Calculated properties

ZrF4 (zirconium(IV) fluoride) in Ccce, #68, two-dimensional crystal, 1 ML by HSE06+D3 -> cleavage energy 0.2 J m⁻²
InGeTe3 in R-3, #148, two-dimensional crystal, 1 ML by MACE-MPA-0+D3(BJ) (machine-learned potential) -> cleavage energy 0.4 J m⁻²
Pt2SSe3 in Cm, #8, two-dimensional crystal, 1 ML by r2SCAN+D3(BJ) -> cleavage energy 0.4 J m⁻²
4H-plumbous iodide in P63mc, #186, two-dimensional crystal, number of layers: 3 by r2SCAN+D3(BJ) -> cleavage energy 0.2 J m⁻²
Hf2S3Te in C2/m, #12, two-dimensional crystal, number of layers: 3 by HSE06+D3 -> cleavage energy 0.3 J m⁻²
Sn2ZrS2Se4 in C2/m, #12, two-dimensional crystal, number of layers: 2 by rVV10 -> cleavage energy 0.4 J m⁻²
PbCa2Br6 in C2/m, #12, two-dimensional crystal, 1 ML by HSE06+D3 -> cleavage energy 0.1 J m⁻²
TaSn2SSe5 in Cm, sheet, 1 layer by r2SCAN+D3(BJ)-ATM -> cleavage energy 0.2 J m⁻²
Ge3As2P in C2/m, #12, two-dimensional crystal, 1 ML by r2SCAN+D3(BJ) -> cleavage energy 0.3 J m⁻²
C3NH5Br in P-1, sheet, 1 layer by r2SCAN+D3(BJ) -> cleavage energy 0.3 J m⁻²
CoTeBr in Pmmn, #59, two-dimensional crystal, 1 ML by r2SCAN+rVV10 -> cleavage energy 0.3 J m⁻²
CrSeBr (chromium selenide bromide) in P3m1, #156, two-dimensional crystal, number of layers: 3 by LDA -> cleavage energy 0.2 J m⁻²